HSE06 gives Mg substituting for Ca in CaYAu2Ga4 (Amm2, no. 38) (on 1 of 4 sublattice sites) a substitutional energy of 1.15 eV.

r²SCAN predicts that O substituting for N (site 2 of 3) in Nb4VN5 (P-6m2, no. 187) (on 1 of 20 sublattice sites) has a substitutional energy of -1.30 eV.

r2SCAN+SOC gives Li substituting for Mg in Mg3Ir2CuIn3 (P-62m, no. 189) (on 1 of 9 sublattice sites) a substitutional energy of 0.25 eV.

HSE06 predicts that Sb substituting for Sn (8-fold site) in La2Rh4AgSn3 (C222, no. 21) (on 1 of 9 sublattice sites) has a substitutional energy of -0.35 eV.

r²SCAN gives La substituting for Y (14-fold site) in MgY4Zn2Al (R-3m, no. 166) (on 1 of 16 sublattice sites) a substitutional energy of 0.29 eV.

r2SCAN+D3(BJ) predicts that Bi substituting for Se (site 1 of 3) in Hf2Ti2S5Se3 (Pm) (1 in 6) has a substitutional energy of 2.57 eV.

PET-OMat-S (machine-learned potential) predicts that Sr substituting for Rb (site 2 of 2) in ordered Cs0.2Rb0.8Br (Immm, no. 71) (on 1 of 12 sublattice sites) has a substitutional energy of 0.13 eV.

GAM predicts that Hf substituting for Zr (next to 1 B and 5 N) in Zr5BN4 (I4/m, no. 87) (on 1 of 15 sublattice sites) has a substitutional energy of -0.04 eV.

HSE06 predicts that Ir substituting for Pt in NiAs-type PtSn (on 1 of 16 sublattice sites) has a substitutional energy of 0.61 eV.

r²SCAN predicts that Na substituting for Mg in MgIn2Po4 (I-4) (1 in 5) has a substitutional energy of 0.86 eV.

MS1 predicts that Co substituting for Cu (next to 8 Al and 2 Ru) in RuIrCu2Al8 (P422, no. 89) (on 1 of 8 sublattice sites) (remark: doubtful: it includes the strain energy of another functional's geometry) has a substitutional energy of -0.43 eV.

SevenNet-0 (machine-learned potential) gives Ag substituting for Cu in HCuOF (P2_1/c, no. 14) (on 1 of 8 sublattice sites) a substitutional energy of 0.99 eV.

optB88-vdW predicts that Mg substituting for In in NaCl-type indium phosphide (on 1 of 16 sublattice sites) (remark: doubtful: it includes the strain energy of another functional's geometry) has a substitutional energy of -0.75 eV.

PET-OMAD-S (machine-learned potential) predicts that Hf substituting for Zr in Zr2Co (I4/mcm, no. 140) (on 1 of 16 sublattice sites) has a substitutional energy of -0.04 eV.

HSE06 predicts that Mn substituting for Sb in Sc3Sb2Te (C2/m, no. 12) (on 1 of 10 sublattice sites) has a substitutional energy of 5.92 eV.

HSE06 gives Pd substituting for Ir in Y3Ir2AgIn3 (P31m, no. 157) (on 1 of 6 sublattice sites) (remark: doubtful: it includes the strain energy of another functional's geometry) a substitutional energy of -0.73 eV.